Ag on the Cu site at the (112)[1-10] symmetric tilt grain boundary of θ-CuAl2, with 1.21 solute atoms per square nanometre by r2SCAN meta-GGA (remark: not checked against measurements; may include another fault beside the boundary; a lower structure may exist) → E_seg (best site, relative to the matching site in bulk CuAl2, negative if bound) -0.44 eV